* MoO2Br2* → MoOBr2* + O* on Mo(110) already carrying 5.3 × 10¹⁴ Br adatoms/cm², slab cell with a surface area of 1.12 nm²: harmonic transition-state theory on RPBE//rev-vdW-DF2 (remark: the saddle has no imaginary mode on a rigid slab; the layer rearranges into a higher form than its reference, and a lower one may exist; may be too fast, as any rise to the separated fragments isn't counted) log10 of the unblocked reaction probability per gas-surface encounter at 300 °C (no blocking by the layer) 0.0